First-principles data

The Ag(i) defect in sapphire (Al2O3) (net magnetization 1 μB (q = 0), 0 μB (q = -1), metastable geometry for q = 0) was studied in HISS (remark: one charge is never the lowest (negative U); such values missed their lab check), where its E_rel (q = 0, from the q = -1 geometry) equals 2.01 eV, its Huang–Rhys factor for lattice relaxation after the charge-state change -1 → 0, evaluated in charge state 0 equals 59, its effective vibrational quantum ħΩ at charge 0 along the generalized coordinate Q between charge states 0 and -1 equals 29 meV, its E_rel (q = -1, from the q = 0 geometry) equals 2.00 eV, its Huang–Rhys factor for lattice relaxation after the charge-state change 0 → -1, evaluated in charge state -1 equals 39 and its effective vibrational quantum ħΩ at charge -1 along the generalized coordinate Q between charge states 0 and -1 equals 45 meV.